PBEsol run on one Ag adatom at the triangular-microfaceted B step of the Pd(111) surface (remark: the same calculation in r2SCAN+rVV10 missed its lab check on barriers; the program warned about an electronic state) finished: upper-terrace surface diffusion activation energy, hop mechanism = 0.085 eV, energy barrier for hops parallel to the step, at its lower edge = 0.380 eV, energy barrier for an adatom at the upper step edge to hop down to the lower terrace = 0.538 eV, Ehrlich–Schwoebel barrier for hopping (step-descent saddle energy minus terrace saddle energy) = 0.491 eV, step-descent barrier by exchange, from the upper step edge = 0.485 eV, additional step-edge barrier for exchange descent, taken as descent saddle energy minus terrace saddle energy = 0.439 eV